First-principles data

Within r²SCAN, an O atom (bonded to 2 In, 1 Ga and 1 Zn; 2.92 Å from the defect) at an O vacancy holding one H (charge +1; as H on metal; the missing O was bonded to 3 In and 1 Ga; nearest metals In at 2.2 Å, Ga at 2.3 Å, In at 2.3 Å, In at 2.7 Å and Ga at 3.6 Å) in InGaZnO$_{4}$ in the amorphous phase (remark: not checked against measurements; a learned potential made the glass; without the cell's charged background, about 0.2 eV higher per unit of positive charge; with the core hole its sign may differ) is found to have a ΔE$_{B}$(O 1s, initial state) with respect to the pristine-film O average of 0.22 eV and a defect-induced initial-state shift in the O 1s binding energy of the same atom of 0.01 eV. An O atom (bonded to 2 In and 1 Ga; 1.71 Å from the defect) at interstitial H (charge +1; as a hydroxyl; nearest metals Zn at 2.3 Å, Zn at 2.6 Å, In at 2.6 Å, In at 2.6 Å and Ga at 2.8 Å) in a-InGaZnO (In:Ga:Zn = 5:1:3) was studied in r²SCAN (remark: not checked against measurements; a learned potential made the glass; without the cell's charged background, about 0.2 eV higher per unit of positive charge; with the core hole its sign may differ), where its ΔE$_{B}$(O 1s, initial state) with respect to the pristine-film O average equals 0.04 eV and its defect-induced initial-state shift in the O 1s binding energy of the same atom equals 0.20 eV.